First-principles data

* Cd3 Hg1 Se8 Sn4 in R3m: HSE06+D3 mixing enthalpy with respect to R3m SnHgSe2 and R3m SnCdSe2 0.657 meV/atom